Simulation summary

Task: estimate the r2SCAN+rVV10 result for Y3Sb2As (P-3m1).
Answer: DOS at E_F with SOC 0.11 per eV per atom

Q: What does DFT-r2SCAN give for CaMgPt2Ga (I-4m2)?
A: The DOS at E_F with SOC is 0.35 per eV per atom.

Q: What does DFT-r2SCAN give for VCrRhIr (Pmmm)?
A: The DOS at E_F with SOC is 0.65 per eV per atom and the atomization energy per atom with SOC is 5.29 eV/atom.

Q: What does r2SCAN+rVV10 give for La4Sb2PTe (P2/m)?
A: The DOS at E_F with SOC is 0.29 per eV per atom.

Q: What does DFT-r2SCAN give for Gd3Am2O10 (C2/m)?
A: The DOS at E_F with SOC is 0.16 per eV per atom.

Q: What does DFT-r2SCAN give for Ta6RuGa (Pm-3)?
A: The DOS at E_F with SOC is 0.63 per eV per atom.

Task: estimate the DFT-r2SCAN result for Mg2AgAu9 (P4/mmm).
Answer: DOS at E_F with SOC 0.30 per eV per atom

Task: estimate the DFT-r2SCAN result for Ta3V (Cmcm).
Answer: DOS at E_F with SOC 1.03 per eV per atom and atomization energy per atom with SOC 6.78 eV/atom

Task: estimate the r2SCAN+rVV10 result for CuAsTe3 (Cmc21).
Answer: DOS at E_F with SOC 0.008 per eV per atom

Q: What does DFT-r2SCAN give for CoCr2Te4 (C2/m)?
A: The DOS at E_F with SOC is 0.29 per eV per atom.

Q: What does DFT-r2SCAN give for Pd5Sn2 (Ibam)?
A: The DOS at E_F with SOC is 0.41 per eV per atom.

Task: estimate the DFT-r2SCAN result for Ba8Au5 (C2/m).
Answer: DOS at E_F with SOC 0.86 per eV per atom